Computed values

Within harmonic transition-state theory on rev-vdW-DF2, the reaction H2O2* → OOH* + H* on Rh(111) precovered with 9.9 CO per nm² (1.01 nm² cell) (remark: this method missed its lab check on clean surfaces' barriers; an adsorbed state may be short-lived) is found to have a log10(k_rev/s⁻¹) at 300 °C, per site at unit coverages of 8.3.